Computed values

crystal, case, functional, remark, stable charge with the Fermi level at the VBM of β-Ga2O3 [e], stable charge with the Fermi level at the CBM of β-Ga2O3 [e]
O vacancy near the amorphous Al2O3/β-Ga2O3(-201) interface, 1.1 Å into the β-Ga2O3 from interface 1, r2SCAN meta-GGA, one site in one model; shallow levels aren't counted, 2, 0.00